{"formula": "Sc₃IrGe₃", "sg": "Pnma", "xc": "r²SCAN", "N(E_F) with SOC [per eV per atom]": 0.45}
{"formula": "V₂Ru₃Ga", "sg": "P4/mmm", "xc": "r²SCAN", "ratio of absorption cross-section to particle volume for a small sphere suspended in water at wavelengths of 400 to 700 nm [μm²/μm³]": 6.5, "ratio of absorption cross-section to particle volume for a small sphere suspended in water at wavelengths of 700 to 1350 nm [μm²/μm³]": 2.7}
{"formula": "Sc6As2S", "sg": "C2/m", "xc": "r²SCAN", "scandium 3d occupation number per atom": 1.9, "mean energy of the filled scandium 3d states measured from the Fermi level [eV]": -1.74, "arsenic 4s occupation number per atom": 1.6, "mean energy of the filled arsenic 4s states measured from the Fermi level [eV]": -11.58, "arsenic 4p occupation number per atom": 4.1, "mean energy of the filled arsenic 4p states measured from the Fermi level [eV]": -3.58}
{"formula": "LiHfF5", "sg": "C2/c", "xc": "r²SCAN", "zz component of the Li electric-field-gradient tensor in its principal axis system [×10²¹ V/m²]": -0.09, "asymmetry parameter η of the Li EFG tensor": 0.39, "Li quadrupolar coupling magnitude [MHz]": 0.087, "Li NQR frequency ν_NQR (highest line) [MHz]": 0.045, "zz component of the Hf electric-field-gradient tensor in its principal axis system [×10²¹ V/m²]": 34.6, "asymmetry parameter η of the Hf EFG tensor": 0.12}
{"formula": "Cs₂Rb₃Br₃F₂", "sg": "I4/mmm", "xc": "r2SCAN+rVV10", "electron effective mass in the ab plane [m0]": 0.42, "effective mass of electrons along the crystallographic c axis [m0]": 0.63}
{"formula": "PH₄I", "sg": "P4/nmm", "xc": "r2SCAN+rVV10", "distance between the nearest phosphorus and hydrogen atoms [angstrom]": 1.41, "distance between the nearest hydrogen and iodine atoms [angstrom]": 2.81}
{"formula": "LiHBrCl", "sg": "Cm", "xc": "r2SCAN+rVV10 shifted to the HSE06 gap", "index of refraction for b-polarized light (589 nm)": 1.60, "RI at 589 nm (almost normal to the bc plane)": 1.61, "refractive index (589 nm, 4° from c)": 1.79}
{"formula": "RhPt₆Ga", "sg": "Fmmm", "xc": "r²SCAN", "average QTAIM atomic volume of Rh [Å3]": 13.8, "average QTAIM atomic volume of Pt [Å3]": 15.9, "average QTAIM atomic volume of Ga [Å3]": 10.4}